O vacancy in the vicinity of the a-InGaZn4O7/a-Al2O3 interface, z = 1.4 Å into a-InGaZn4O7 (z = 0 at interface 2), bonding neighbors: 2 In, 2 Zn / TASK (remark: one site in one model; shallow levels aren't counted; a lower structure may be missing) / equilibrium trap charge state with EF at Ev of a-InGaZn4O7 2 e / equilibrium charge state at EF = EC in a-InGaZn4O7 0.00 e